Compound	Symmetry	Method	Shear modulus [GPa]	Young's modulus [GPa]	expt.
monoclinic Ag2HgSiTe2Se2	C2, monoclinic	r²SCAN+rVV10	12	32	-
rock salt SnP	Fm-3m, cubic	r2SCAN	50	125	-
rhombohedral Ti	R-3m, rhombohedral	r²SCAN+D4	48	127	Ti (P63/mmc): shear modulus 44.8 GPa (polycrystal, 298 K); Ti (hcp, P63/mmc): Young's modulus 117 GPa
tetragonal BaRu4B4	P4_2/n, tetragonal	r2SCAN	89	235	-
monoclinic Sr2YIrO6	P2_1/c, monoclinic	r2SCAN	60	158	-
LiAl7	P4/mmm	r2SCAN	46	116	-
NaReO4	I41/a	r²SCAN+rVV10	19	50	-
rhombohedral YNi4In3O14	R-3m, rhombohedral	r²SCAN+U	118	300	-
Sc4Mo5C9	P-6m2	r2SCAN	122	316	-
CaIn2GeN4	I-42m	r2SCAN	47	126	-
orthorhombic YTaIr2Sb2	Pmn2_1, orthorhombic	r2SCAN	68	176	-
Ca3Bi2Te6	R-3m	r²SCAN+rVV10	21	53	-
tetragonal VBO4	I-4, tetragonal	PBEsol	20	43	-
rhombohedral Fe3Co4Ga	R-3m, rhombohedral	r2SCAN	115	292	-
cubic TlIn2Se4	Fd-3m, cubic	r2SCAN	10	28	-
TiWB4	Immm	r2SCAN	227	545	-
hexagonal ErGaO3	-	r2SCAN	85	222	-
ZnSi3ON4	Cc	r2SCAN	94	231	-
B2 CoAl	-	r2SCAN	137	327	Young's modulus 294 GPa (B2)
monoclinic Pb3In2S6	C2/m, monoclinic	r2SCAN	24	62	-
orthorhombic Mg2HgPo3	Fdd2, orthorhombic	r2SCAN	11	30	-
tetragonal Rh2MoO6	P4_2/mnm, tetragonal	r²SCAN+U	101	269	-
Sc2Ti3B10	P6/mmm	r2SCAN	243	540	-
NaLiTlBi	P4/nmm	r2SCAN	17	43	-